First-principles data

- ordered Ba0.5Sr0.5Co2O3 [C2/m]: r2SCAN meta-GGA (remark: doubtful: the cell and its end members may not have kept one structure) alloy formation enthalpy from the Cmmm parent compounds SrCo2O3 and BaCo2O3 4.663 meV/atom